B<sub>3</sub>GaMo<sub>3</sub> (Cmcm), (010) slab by r2SCAN+rVV10 -> surface energy 1.69 J/m2
BaNi4Ge (Cmmm), (110) surface, no spin by r2SCAN -> surface energy 1.11 J/m2
PtRaSi (P2<sub>1</sub>3), (100) slab by r2SCAN -> surface energy 0.90 J/m2
BaGeIn<sub>2</sub>Te<sub>6</sub> (I422), (101) slab by r2SCAN+rVV10 -> surface energy 0.35 J/m2
Au<sub>4</sub>Ca<sub>2</sub>Y<sub>3</sub> (I4/mmm), (001) slab by r2SCAN+rVV10 -> surface energy 0.53 J/m2
AgS<sub>2</sub> (Pnnm), (101) slab by r2SCAN -> surface energy 0.28 J/m2
YWN3 (Cc), (100) surface by r2SCAN -> surface energy 1.60 J/m2
AlO<sub>3</sub>Y (R-3c), (11-20) slab by r2SCAN -> surface energy 1.52 J/m2
BaPd<sub>2</sub>Si (Pnma), (011) slab by r2SCAN -> surface energy 0.88 J/m2
ClSe<sub>3</sub>W (P-1), (001) slab by r2SCAN+rVV10 -> surface energy 0.15 J/m2
Ge<sub>2</sub>Ir<sub>2</sub>K (I4/mmm), (001) slab, alternative slab cut by r2SCAN -> surface energy 0.54 J/m2
CaP<sub>2</sub>Rh<sub>2</sub> (I4/mmm), (105) slab by r2SCAN -> surface energy 0.96 J/m2
ScCu3 (I4/mmm), (112) surface by r2SCAN -> surface energy 1.45 J/m2
SrNiSi (Pnma), (101) surface, no spin by r2SCAN -> surface energy 0.64 J/m2
Cl<sub>6</sub>Na<sub>2</sub>Sn (P-31m), (10-11) slab by r2SCAN+rVV10 -> surface energy 0.19 J/m2
SV (Pmmn), (101) slab by r2SCAN+rVV10 -> surface energy 0.95 J/m2
CsInO<sub>6</sub>Zr<sub>2</sub> (Immm), (010) slab, alternative slab cut by r2SCAN+rVV10 (remark: may be polar) -> surface energy 1.25 J/m2
CsGaPt<sub>2</sub> (R-3m), (0001) slab, alternative slab cut by PBE -> surface energy 0.46 J/m2
NPtYb<sub>3</sub> (Pm-3m), (110) slab by r2SCAN+rVV10 -> surface energy 0.98 J/m2
ZrPtZn2 (Fm-3m), (311) surface, another cut by r2SCAN -> surface energy 1.50 J/m2
Li<sub>3</sub>Pt<sub>6</sub>Rb (P-62m), (0001) slab, alternative slab cut by PBE -> surface energy 0.53 J/m2
Li<sub>2</sub>PbPd (F-43m), (331) slab by r2SCAN -> surface energy 0.76 J/m2
C<sub>7</sub>V<sub>8</sub> (Fm-3m), (100) slab by r2SCAN+rVV10 -> surface energy 1.88 J/m2
face-centered cubic Pa, (111) slab by PBE -> surface energy 1.61 J/m2
Ba<sub>2</sub>NiSi (Cmcm), (110) slab by r2SCAN -> surface energy 0.47 J/m2
ReSc<sub>3</sub> (Fm-3m), (311) slab by PBE -> surface energy 0.80 J/m2
(001)-oriented Au2Th2Ba surface (I4/mmm, tetragonal), another cut by r2SCAN -> surface energy 0.93 J/m2
Hf<sub>4</sub>NS (P6<sub>3</sub>/mmc), (10-12) slab by r2SCAN -> surface energy 2.11 J/m2
Ba2NiP (Amm2), (001) surface, no spin by r2SCAN -> surface energy 0.33 J/m2
CuSe (P-3m1), (0001) slab by PBE -> surface energy 0.02 J/m2
TlPb2Br4Cl3 (C2/m), (11-2) surface by r2SCAN+rVV10 -> surface energy 0.30 J/m2
BaHPtSb (P3m1), (01-11) slab, alternative slab cut by r2SCAN+rVV10 -> surface energy 0.67 J/m2